{"formula": "In3Bi", "sg": "Fm-3m", "case": "on the lattice of Li3Bi", "xc": "DFT-r2SCAN", "calculated E_gap [eV]": 0.00}
{"formula": "Mo2SeTe3", "sg": "P-6m2", "xc": "rev-vdW-DF2", "atomic volume [Å^3/atom]": 24.1}
{"formula": "GeScGa3Te7", "sg": "P3m1", "xc": "rVV10", "average DOS within approximately ±0.4 eV of the Fermi level [states/eV per atom]": 0.450}
{"formula": "SnGeSiSe6", "sg": "P2", "case": "+0.8% isotropic strain within the (100) plane", "xc": "MACE-MPA-0 (machine-learned potential)", "atomic volume [Å^3/atom]": 38.4}